{"formula": "CH3OH* dissociation to CH3O* + H* on CH2CHCH2/Ir(211) with 1.8 CH2CHCH2 species/nm²", "case": "1.09 nm² of surface per periodic cell", "xc": "optB88-vdW//rev-vdW-DF2", "remark": "the same calculation in rev-vdW-DF2 missed its lab check on clean surfaces' barriers; any barrier to entering the layer is left out", "transition-state level on the energy profile, with the gas-phase reactant as zero [eV]": -0.34}
{"formula": "CH3CH2I* dissociation to CH2CH2I* + H* on C6H6/Mo(110) with 1.7 C6H6 species/nm²", "case": "1.75 nm² of surface per periodic cell", "xc": "RPBE//rev-vdW-DF2", "remark": "any barrier to entering the layer is left out; the saddle is mainly another motion than the bond's breaking; a reactant or product has no intact minimum; further bonds break past the saddle", "transition-state level on the energy profile, with the gas-phase reactant as zero [eV]": -0.09}
{"formula": "RuCl2(CO)3* dissociation into RuCl2(CO)2* and CO* on Zn-precovered Ru(0001) (15.7 Zn/nm²)", "case": "1.02 nm² of surface per periodic cell", "xc": "optB88-vdW//rev-vdW-DF2", "remark": "the same calculation in rev-vdW-DF2 missed its lab check on clean surfaces' barriers", "transition-state level on the energy profile, with the gas-phase reactant as zero [eV]": -1.16, "ΔE_a,app (covered − clean), with gas-phase reference states [eV]": 3.39}
{"formula": "reaction Rh(CH2CHCHCH2)(Cp)* → Rh(CH2CHCHCH)(Cp)* + H* on Rh(111) precovered with 5.7 NH per nm²", "case": "1.57 nm² of surface per periodic cell", "xc": "optB88-vdW//rev-vdW-DF2", "remark": "the same calculation in rev-vdW-DF2 missed its lab check on clean surfaces' barriers", "transition-state level on the energy profile, with the gas-phase reactant as zero [eV]": -0.10}